DFT results

* wurtzite GaN [P63mc], Fe on Ga's site next to interstitial H, charge +1, spin 5/2, about C3v symmetry, nucleus: Ga with 4 N at 1.94 to 1.95 Å, 3.32 Å from the atom with the most spin, mean of 6 alike: PBEsol on HSE06 geometries (remark: the isotropic part lacks core polarization) ⁶⁹Ga isotropic hyperfine coupling 13.2 MHz, Ga-69 dipolar hyperfine constant A$_{dip}$ (A∥ = A$_{iso}$ + 2A_dip) 1.57 MHz
* beta-Ga$_{2}$O$_{3}$ [C2/m, monoclinic], fluorine–vacancy defect pair (FO–VGa), charge 0, spin 1, on the Ga site with 4 O at a mean 1.84 Å and the O site with 3 Ga at a mean 1.91 Å, about C1 symmetry, nucleus: Ga with 4 O at 1.83 to 1.87 Å, 3.53 Å from the atom with the most spin: HSE (remark: the isotropic part lacks core polarization) ⁶⁹Ga isotropic hyperfine coupling -26.2 MHz, Ga-69 dipolar hyperfine constant A$_{dip}$ (A∥ = A$_{iso}$ + 2A_dip) 0.56 MHz
* InGaZnO$_{4}$ [P2/m, monoclinic], nitrogen–zinc defect pair (NO–ZnGa), Ga and Zn ordered in rows, charge +1, spin 1/2, on the O site with 2 Ga and 2 Zn at a mean 1.99 Å, about Cs symmetry, nucleus: Ga with 3 O at 1.84 Å and 1 N at 1.88 Å, 1.88 Å from the atom with the most spin: HSE (remark: this charge is never the stable one; the isotropic part lacks core polarization) ⁶⁹Ga isotropic hyperfine coupling -74.9 MHz, Ga-69 dipolar hyperfine constant A$_{dip}$ (A∥ = A$_{iso}$ + 2A_dip) 2.17 MHz
* cubic GaAs, arsenic–gallium divacancy (VAs–VGa), charge +1, spin 1/2, about Cs symmetry, nucleus: Ga with 4 As at 2.45 to 2.47 Å, 2.45 Å from the atom with the most spin: PBEsol on HSE06 geometries (remark: sensitive to the k-mesh; the isotropic part lacks core polarization) ⁶⁹Ga isotropic hyperfine coupling -21.2 MHz, Ga-69 dipolar hyperfine constant A$_{dip}$ (A∥ = A$_{iso}$ + 2A_dip) 2.46 MHz